First-principles data

| crystal | symmetry | case | theory | result |
|---|---|---|---|---|
| Ba5Ta4O15 | P-3m1 | +3% biaxial strain in the (0001) plane, other dimensions held | DFT (r2SCAN) | mean distance to the nearest neighbour 2.119 Å; shortest distance from Ba to its first shell of neighbours 2.731 Å; longest distance from Ba to its first shell of neighbours 3.041 Å |
| WMo2S2Se4 | Cm | +2.4% uniaxial strain along [010], other dimensions held | r2SCAN+D3(BJ) | mean distance to the nearest neighbour 2.470 Å; shortest distance from Se to its first shell of neighbours 2.518 Å; longest distance from Se to its first shell of neighbours 2.539 Å |
| TiV3C2 | P3m1 | on the lattice of TiTa3C2 | DFT (r2SCAN) | mean distance to the nearest neighbour 2.103 Å; mean distance from the V site to its 3 nearest neighbours 2.092 Å |
| Ti3Ga | Cmcm | on the lattice of Ti3Si | DFT (r2SCAN) | mean distance to the nearest neighbour 2.745 Å; mean distance from the Ga site to its 12 nearest neighbours 2.786 Å |